Calculated properties

Crystal & Symmetry & System & Functional & E_vac − E_VBM [eV] \\
\hline
In2NP(11-20) & R3m & d_slab = 7.6 Å & LDA & 5.29 \\
PbSi2C3 & Imm2 & (100) surface, 9.8 Å film & HSE06 & 5.55 \\
ordered W0.5Mo0.5Te2 & Pmma & ultrathin sheet, 1-layer-thick film & rev-vdW-DF2 & 5.00 \\
PdPtS2(110) & Pmm2 & d_slab = 12.1 Å & PBEsol & 5.45 \\
ordered Sn0.5Ge0.5(0001) & R-3m & hydrogen-terminated film, 7.2 Å thick & PBEsol & 4.66 \\
t-zirconia(100) & - & d_slab = 9.1 Å & r2SCAN & 5.30 \\
Ga2AlAs3(010) & Imm2 & d_slab = 18.1 Å & LDA & 5.17 \\
MgSiN2 & P3m1 & (11-20) surface, 9.3 Å film & PBE & 4.70 \\